| Formula | Case | Theory | Remark | Electron affinity [eV] |
|---|---|---|---|---|
| CuI | sheet, two layers, turned 180°, I over a hollow | r2SCAN+D3(BJ) | - | 2.59 |
| SnSSe | two-dimensional structure | revPBE+D3 | doubtful | 5.57 |